Computed values

Crystal, System, Method, Remark, Net Ru growth per cycle (300 °C) [atoms/nm²]
"O3-based thermal ALD of ruthenium from [Ru(η⁵-2,4-Me2C5H5)2] on Ru(10-11)", "doses: 10 Pa for 2 s then 100 Pa for 10 s, with 5 s purges, dmpd: 2,4-dimethylpentadienyl", a mean-field microkinetic model on RPBE//rev-vdW-DF2 (worse than guessing on published processes), "this model missed its lab check; the model has no sink for the precursor's carbon, so any that stays limits growth; saturation is unsure, as dense layers rebuild the surface; etching; that may be false, as this functional puts deposition too far uphill", -0.25